Simulation summary

Formula; Space group; Case; Method; Remark; Result; observed
intermetallic ZrFeRhGa; F-43m; biaxially strained by -0.75% in the (001) plane; r2SCAN; -; "average DOS within approximately ±0.2 eV of the Fermi level 0.098 states/eV per atom; E(ε) − E(0) 1.759 meV per atom; average in-plane stress (tensile positive) -2.595 GPa"; -
NbCu; Pmmn; -; SCAN+rVV10; doubtful: it includes the strain energy of another functional's geometry; formation energy 0.1 eV per atom; -
ilmenite-type magnesium metasilicate; -; -1.5% axial strain in the [1-100] direction; HSE06; -; theoretical lowest direct bandgap 8.344 eV; unstrained MgSiO3 (enstatite, Pbca): band gap 8.8 eV (300 K, normal-incidence specular reflectance)
Ag2HgSnS2Se2; Fmm2; ε_biax = +2.4% in the (001) plane, all other strains zero; r2SCAN; -; "E(ε) − E(0) 9.892 meV per atom; average in-plane stress (tensile positive) 2.364 GPa"; -